Calculated properties

| Formula | System | Method | Remark | Result |
|---|---|---|---|---|
| the reaction PH3* → PH2* + H* on Al/Rh-terminated RhAl(110) | - | harmonic transition-state theory on r²SCAN+rVV10//rev-vdW-DF2 | the same calculation in rev-vdW-DF2 missed its lab check on barriers; the saddle is mainly another motion than the bond's breaking | lg(k_fwd/s⁻¹) at 200 °C 10.9; lg(k_fwd/s⁻¹) at 300 °C 11.1; lg(k_fwd/s⁻¹) at 400 °C 11.2; log10 of the reverse reaction rate per site in s⁻¹ at unit coverages and 300 °C 5.1; log10 of the reactive sticking coefficient at 300 °C 0.0 |
| elementary step CH3C(CH2)NC* → CH3C(CH)NC* + H* at the Ni/Si-terminated (111) surface of NiSi | - | harmonic transition-state theory on r²SCAN+rVV10//rev-vdW-DF2 | the same calculation in rev-vdW-DF2 missed its lab check on barriers; the surface itself rearranges; the barrier may be far too high, as the path may not begin at the reactant's lowest pose | lg(k_fwd/s⁻¹) at 200 °C -1.5; lg(k_fwd/s⁻¹) at 300 °C 1.2; lg(k_fwd/s⁻¹) at 400 °C 3.1; log10 of the reverse reaction rate per site in s⁻¹ at unit coverages and 300 °C 0.9 |
| reaction Al(N(CH3)2)(Me-amd)* → Al(Me-amd)* + N(CH3)2* on Al-terminated θ-CuAl2(001) | Me-amd: N,N'-dimethylacetamidinate | harmonic transition-state theory on r²SCAN+rVV10//rev-vdW-DF2 | the same calculation in rev-vdW-DF2 missed its lab check on barriers | lg(k_fwd/s⁻¹) at 200 °C 3.7; lg(k_fwd/s⁻¹) at 300 °C 5.4; lg(k_fwd/s⁻¹) at 400 °C 6.6; log10 of the reverse reaction rate per site in s⁻¹ at unit coverages and 300 °C 6.1 |
| CHNH2* fragmentation step giving NH2* + CH* on an Cu(111) slab | - | harmonic transition-state theory on optB88-vdW//rev-vdW-DF2 | the same calculation in rev-vdW-DF2 missed its lab check on barriers | lg(k_fwd/s⁻¹) at 200 °C -1.6; lg(k_fwd/s⁻¹) at 300 °C 0.8; lg(k_fwd/s⁻¹) at 400 °C 2.4; log10 of the reverse reaction rate per site in s⁻¹ at unit coverages and 300 °C 5.3 |
| loss of one H atom from adsorbed CH3OH to the Co(0001) surface, leaving CH2OH* and H* | - | harmonic transition-state theory on RPBE//rev-vdW-DF2 | - | lg(k_fwd/s⁻¹) at 200 °C 1.5; lg(k_fwd/s⁻¹) at 300 °C 3.3; lg(k_fwd/s⁻¹) at 400 °C 4.6; log10 of the reverse reaction rate per site in s⁻¹ at unit coverages and 300 °C 6.7; log10 of the reactive sticking coefficient at 300 °C -13.1 |
| the reaction CH3CH2CH3* → CH3CH2CH2* + H* on Mo(111) | - | harmonic transition-state theory on r²SCAN+rVV10//rev-vdW-DF2 | the same calculation in rev-vdW-DF2 missed its lab check on barriers | lg(k_fwd/s⁻¹) at 200 °C 7.6; lg(k_fwd/s⁻¹) at 300 °C 8.4; lg(k_fwd/s⁻¹) at 400 °C 9.0; log10 of the reverse reaction rate per site in s⁻¹ at unit coverages and 300 °C 3.2; log10 of the reactive sticking coefficient at 300 °C -2.7 |
| Si3H8* + Cl* -> SiH3SiH2SiH2* + HCl* step on the Si-terminated C54-TiSi2(111) slab | - | harmonic transition-state theory on rev-vdW-DF2 | this method missed its lab check on barriers | lg(kf/s⁻¹) at 200 °C, site-normalised, unit coverages 1.3; lg(kf/s⁻¹) at 300 °C, site-normalised, unit coverages 3.4; lg(kf/s⁻¹) at 400 °C, site-normalised, unit coverages 4.9; log10 of the reverse reaction rate per site in s⁻¹ at unit coverages and 300 °C 8.0 |
| reaction Ir(hfac)(CO)2* + O* → Ir(CF3C(O)CC(CF3)O)(CO)2* + OH* on Ir(111) | hfac: hexafluoroacetylacetonate | harmonic transition-state theory on RPBE//rev-vdW-DF2 | - | lg(kf/s⁻¹) at 200 °C, site-normalised, unit coverages -2.6; lg(kf/s⁻¹) at 300 °C, site-normalised, unit coverages 0.2; lg(kf/s⁻¹) at 400 °C, site-normalised, unit coverages 2.2; log10 of the reverse reaction rate per site in s⁻¹ at unit coverages and 300 °C 0.2 |
| reaction Ru(dmbd)(CO)3* → Ru(CO)3* + dmbd* on Ru(0001) precovered with 10.1 H per nm² | 1.59 nm² cell, dmbd: 2,3-dimethylbutadiene | harmonic transition-state theory on RPBE//rev-vdW-DF2 | the search may have missed a lower arrangement of the layer; a lower path may have been missed; only an estimate, as no saddle converged; may be too fast, as any rise to the separated fragments isn't counted | lg(k_fwd/s⁻¹) at 200 °C 10.8; lg(k_fwd/s⁻¹) at 300 °C 11.4; lg(k_fwd/s⁻¹) at 400 °C 11.9; log10(reaction probability per collision from the gas) at 300 °C, site blocking by the layer ignored -6.5 |
| forward step Co(CH3NC(CH3)NCH2)* → Co* + CH3NC(CH3)NCH2* on the mixed Co/Si-terminated CoSi(100) surface | - | harmonic transition-state theory on optB88-vdW//rev-vdW-DF2 | the same calculation in rev-vdW-DF2 missed its lab check on barriers | lg(k_fwd/s⁻¹) at 200 °C 4.4; lg(k_fwd/s⁻¹) at 300 °C 5.8; lg(k_fwd/s⁻¹) at 400 °C 6.7; log10 of the reverse reaction rate per site in s⁻¹ at unit coverages and 300 °C 7.6 |
| reaction RhO(cod)* → RhO* + cod* on Rh(211) | cod: 1,5-cyclooctadiene | harmonic transition-state theory on optB88-vdW//rev-vdW-DF2 | the same calculation in rev-vdW-DF2 missed its lab check on barriers | lg(k_fwd/s⁻¹) at 200 °C 6.9; lg(k_fwd/s⁻¹) at 300 °C 8.0; lg(k_fwd/s⁻¹) at 400 °C 8.8; log10 of the reverse reaction rate per site in s⁻¹ at unit coverages and 300 °C 4.9 |
| the reaction Sc(C2H5)Br2* + H* → ScBr2* + C2H6* on Al/Sc-terminated Al3Sc(111) | - | harmonic transition-state theory on RPBE//rev-vdW-DF2 | the saddle is only one stage's, and another may be higher; DFT didn't follow the whole path | lg(kf/s⁻¹) at 200 °C, site-normalised, unit coverages 6.3; lg(kf/s⁻¹) at 300 °C, site-normalised, unit coverages 7.5; lg(kf/s⁻¹) at 400 °C, site-normalised, unit coverages 8.4; log10 of the reverse reaction rate per site in s⁻¹ at unit coverages and 300 °C 4.6 |
| bond scission in (CH3)3CN* to give CH3C(CH3)N* and CH3* on the N-terminated ε-TaN(10-11) slab | - | harmonic transition-state theory on rev-vdW-DF2 | this method missed its lab check on barriers | lg(k_fwd/s⁻¹) at 200 °C 1.7; lg(k_fwd/s⁻¹) at 300 °C 3.7; lg(k_fwd/s⁻¹) at 400 °C 5.1; log10 of the reverse reaction rate per site in s⁻¹ at unit coverages and 300 °C 0.7 |
| fragmentation of adsorbed Ta(CH3)3Cl2 into Ta(CH3)2Cl2 and CH3 adspecies on Si-terminated TaSi2(10-12) | - | harmonic transition-state theory on optB88-vdW//rev-vdW-DF2 | the same calculation in rev-vdW-DF2 missed its lab check on barriers | lg(k_fwd/s⁻¹) at 200 °C 10.4; lg(k_fwd/s⁻¹) at 300 °C 10.9; lg(k_fwd/s⁻¹) at 400 °C 11.2; log10 of the reactive sticking coefficient at 300 °C -1.9 |
| the reaction BO* → B* + O* on Si-terminated MnP-type RhSi(011) (axes b < a < c) | - | harmonic transition-state theory on optB88-vdW//rev-vdW-DF2 | the same calculation in rev-vdW-DF2 missed its lab check on barriers | lg(k_fwd/s⁻¹) at 200 °C -12.6; lg(k_fwd/s⁻¹) at 300 °C -8.1; lg(k_fwd/s⁻¹) at 400 °C -4.9; log10 of the reverse reaction rate per site in s⁻¹ at unit coverages and 300 °C 12.1 |
| decomposition of the HI adsorbate to H and I adatoms on mixed Al/Ni-terminated NiAl(110) | - | harmonic transition-state theory on RPBE//rev-vdW-DF2 | no saddle, as the path falls straight to the products | lg(k_fwd/s⁻¹) at 200 °C 11.9; lg(k_fwd/s⁻¹) at 300 °C 12.0; lg(k_fwd/s⁻¹) at 400 °C 12.0; log10 of the reverse reaction rate per site in s⁻¹ at unit coverages and 300 °C 2.1; log10 of the reactive sticking coefficient at 300 °C -2.3 |
| reaction CH2CHC(O)CHCHCHCH* + O* → CH2CHC(O)CHCHCHC* + OH* on the Ni(111) surface | - | harmonic transition-state theory on rev-vdW-DF2 | this method missed its lab check on barriers; close to its periodic image, so may depend on the cell's size | lg(kf/s⁻¹) at 200 °C, site-normalised, unit coverages 0.8; lg(kf/s⁻¹) at 300 °C, site-normalised, unit coverages 3.0; lg(kf/s⁻¹) at 400 °C, site-normalised, unit coverages 4.5; log10 of the reverse reaction rate per site in s⁻¹ at unit coverages and 300 °C 4.2 |
| SiFI3(a) → SiFI2(a) + I(a) on the Si-terminated (112) face of the tetragonal polymorph of WSi2 | - | harmonic transition-state theory on RPBE//rev-vdW-DF2 | the saddle is mainly another motion than the bond's breaking; the reactant is unbound in this method, so this means little | lg(k_fwd/s⁻¹) at 200 °C 8.9; lg(k_fwd/s⁻¹) at 300 °C 9.6; lg(k_fwd/s⁻¹) at 400 °C 10.0 |
| carbon-depositing step CNH2* → NH2* + C* on silicon-terminated NiSi2(111) | - | harmonic transition-state theory on rev-vdW-DF2 | this method missed its lab check on barriers | lg(k_fwd/s⁻¹) at 200 °C 3.4; lg(k_fwd/s⁻¹) at 300 °C 5.1; lg(k_fwd/s⁻¹) at 400 °C 6.3; log10 of the reverse reaction rate per site in s⁻¹ at unit coverages and 300 °C 3.3 |
| elementary step Al(CH3)2Cl2* + RuCl3* → Ru(CH3)Cl3* + Al(CH3)Cl2* on Al-terminated RuAl(100) | - | harmonic transition-state theory on rev-vdW-DF2 | this method missed its lab check on barriers; a bond is so stretched that an adsorbate may be little more than its pieces; the barrier may be far too high, as the path may not begin at the reactant's lowest pose; only an estimate, as no saddle converged | lg(kf/s⁻¹) at 200 °C, site-normalised, unit coverages 1.7; lg(kf/s⁻¹) at 300 °C, site-normalised, unit coverages 3.6; lg(kf/s⁻¹) at 400 °C, site-normalised, unit coverages 4.9 |
| the reaction Al(CH3)F* → AlF* + CH3* on Al-terminated Al3Ti(110) | - | harmonic transition-state theory on RPBE//rev-vdW-DF2 | - | lg(k_fwd/s⁻¹) at 200 °C 6.9; lg(k_fwd/s⁻¹) at 300 °C 7.9; lg(k_fwd/s⁻¹) at 400 °C 8.6; log10 of the reverse reaction rate per site in s⁻¹ at unit coverages and 300 °C 11.9 |
| SiHCl2* ⟶ SiHCl* + Cl* at the Ni-terminated (100) facet of δ-phase Ni2Si (lattice constants b < a < c) | - | harmonic transition-state theory on optB88-vdW//rev-vdW-DF2 | the same calculation in rev-vdW-DF2 missed its lab check on barriers | lg(k_fwd/s⁻¹) at 200 °C 10.3; lg(k_fwd/s⁻¹) at 300 °C 10.7; lg(k_fwd/s⁻¹) at 400 °C 11.0; log10 of the reverse reaction rate per site in s⁻¹ at unit coverages and 300 °C 9.8 |
| release of N,N'-dimethylacetamidinate from adsorbed Al(Me-amd)I2 as Me-amd*, leaving AlI2*, on Al/Co-terminated CoAl(110) | Me-amd: N,N'-dimethylacetamidinate | harmonic transition-state theory on RPBE//rev-vdW-DF2 | an adsorbate has partly split; close to its periodic image, so may depend on the cell's size; only an estimate, as no saddle converged; further bonds break past the saddle | lg(k_fwd/s⁻¹) at 200 °C -23.4; lg(k_fwd/s⁻¹) at 300 °C -17.5; lg(k_fwd/s⁻¹) at 400 °C -13.3 |
| the reaction Ti(N(CH3)2)2(HCl)(NH2)* → Ti(N(CH3)2)2(NH2)* + HCl* on N/Ti-terminated TiN(100) | - | harmonic transition-state theory on r²SCAN+rVV10//rev-vdW-DF2 | the same calculation in rev-vdW-DF2 missed its lab check on barriers; only an estimate, as no saddle converged; a reactant or product has no intact minimum; further bonds break past the saddle | lg(k_fwd/s⁻¹) at 200 °C 10.3; lg(k_fwd/s⁻¹) at 300 °C 10.9; lg(k_fwd/s⁻¹) at 400 °C 11.3 |